DFT results

| crystal | symmetry | case | theory | remark | calculated lowest direct band-gap energy E_dir [eV] | lab value |
|---|---|---|---|---|---|---|
| HgCdSeTe | Pmm2 | -4.5% biaxial strain in the (010) plane, other dimensions held | r²SCAN | - | 0.221 | - |
| cubic Na₃AsSe₄ | I4̄3m | at the lattice parameters of Na₃PSe₄ | GGA-PBEsol | - | 0.320 | - |
| monoclinic InAl₅P₆ | Cm | uniaxial strain ∥ [010]: -3% | HSE06@PBE | - | 2.640 | - |
| In2AuCl3 | P-3m1 | - | HSEsol | - | 1.866 | - |
| rock-salt PbSe | Fm-3m | - | HSE | - | 0.884 | smallest direct gap 0.29 eV (rocksalt, 300 K, direct) |
| rhombohedral PbSnSe₂ | R3̄m | uniaxial strain ∥ [112̄0]: +1.2% | HSE03+SOC | doubtful: the gap is so narrow that the bands may be crossed or inverted | 0.143 | - |
| Ga5P2As2Sb | Cm | -3% biaxial strain in the (001) plane | HSE06@PBE | - | 1.381 | - |
| orthorhombic Ba₃ZrTi₂O₉ | Amm2 | uniaxial strain ∥ [100]: -2% | GGA-PBE | - | 2.853 | - |
| monoclinic ScBiO₃ | Cc | under biaxial strain of -3.6% in the (100) plane | GGA-PBE | - | 2.579 | - |
| Mg2HfZrO6 | P4/mmm | - | HSE06@PBE | - | 2.168 | - |
| tetragonal ordered CdS₀.₅Se₀.₅ | P4̄m2 | - | PBE0@PBE | - | 2.377 | - |
| rock salt PbTe | - | - | B3PW91 | - | 1.569 | smallest direct gap 0.32 eV (rocksalt, 300 K, direct) |